At the r2SCAN+U level, Ag2CoMnCl6 (space group R3, rhombohedral) shows a magnetisation of 0.11 T.